Task: estimate the PBEsol result for In5Te3S2 (space group I4/mmm) (-3% uniaxial strain along [100]) (remark: doubtful: the result may have an error that comes from the set-up or the analysis).
Answer: maximum distance from In to its first-shell neighbors 3.009 Å

Q: What does PBE+D3(BJ) give for InAlSe₂ (space group Cm) (+2% strain applied along the [100] axis)?
A: The maximum distance from In to its first-shell neighbors is 2.780 Å and the strain averaged over the two transverse directions is -1.579 %.

Q: What does PBE give for In3AlNSb3 (space group Pmm2) (-1% biaxial strain in the (001) plane)?
A: The maximum distance from In to its first-shell neighbors is 2.825 Å and the relative change in the (001) interplanar spacing is 1.262 %.

Task: estimate the PBE result for Ag₅InSn₂ (space group Pmm2).
Answer: maximum distance from In to its first-shell neighbors 3.275 Å

Task: estimate the PBE result for In3AsSb2 (space group Imm2) (-0.75% uniaxial strain along [100]).
Answer: maximum distance from In to its first-shell neighbors 2.872 Å and strain averaged over the two transverse directions 0.198 %

Q: What does r2SCAN give for InAl₅N₆ (space group Cm) ((100) plane strained biaxially by -1.2%)?
A: The maximum distance from In to its first-shell neighbors is 2.114 Å and the relative change in the (100) interplanar spacing is 0.910 %.

Q: What does PBE give for In₄AlP₅ (space group Imm2) ((100) plane strained biaxially by -2.4%)?
A: The maximum distance from In to its first-shell neighbors is 2.556 Å and the relative change in the (100) interplanar spacing is 1.708 %.

Q: What does PBEsol give for InAl₃O₆ (space group Cm) ((001) plane strained biaxially by -0.8%)?
A: The maximum distance from In to its first-shell neighbors is 2.092 Å and the relative change in the (001) interplanar spacing is 0.745 %.